ordered Mg0.5Zn0.5O (F-43m) was studied in MACE-MPA-0 (machine-learned potential), where its E_f equals -2.2 eV atom⁻¹.